Computed values

According to r2SCAN meta-GGA, Ba2MgTeO6 (Fm-3m) has a bulk modulus of 126 GPa.